Simulation summary

- SrAg₂Al₃ (P6/mmm), neutral Xeᵢ, 36-site supercell: SOGGA11 electronic density of states near the Fermi level (within about 0.4 eV) 0.302 states/eV per atom